DFT results

cyclo-CH₂CH₂CH₂CH₂CH_ads at the Mo(110) surface
functional: rev-vdW-DF2
smallest bond length between C of the adsorbate and Mo of the surface: 2.29 Å
smallest bond length between H of the adsorbate and Mo of the surface: 2.02 Å
longest intra-adsorbate C-C bond length: 1.55 Å
C-H bond length of the adsorbed species: 1.17 Å